DFT results

We ran rev-vdW-DF2 on H2O adsorbed on bare Cu(111) (coverage 1.14 per nm², intact) and found that its closest bonding distance of adsorbate O to surface Cu is 2.28 Å.